{"compound": "Cd2Th", "space_group": "P6/mmm", "method": "DFT-HSE06", "computed band gap Eg [eV]": 0.00}
{"compound": "SiO2", "space_group": "P6222", "method": "HSE06@PBE", "computed band gap Eg [eV]": 7.53, "lab value": "SiO2 (amorphous, fused silica): band gap = 9.0 eV (298 K)"}
{"compound": "IrMo3Pt2", "space_group": "P2/m", "system": "(100) surface plane, 4.9 Å thick film", "method": "v2-sregTM", "computed band gap Eg [eV]": 0.00}
{"compound": "S3Sc2Y", "space_group": "P-3m1", "system": "(10-10) surface plane, 6.4 Å thick film", "method": "DFT-HSE06", "computed band gap Eg [eV]": 0.00}